Computed values

r2SCAN+rVV10 gives polar orthorhombic (Pca21) ZrO2 (clamped to the polar phase's (111) plane at -1% biaxial strain, in its own lowest orientation) an effective coordination number of Zr of 6.8, a mean bond length of Zr of 2.140 Å, an effective coordination number of O of 3.4 and a mean bond length of O of 2.139 Å.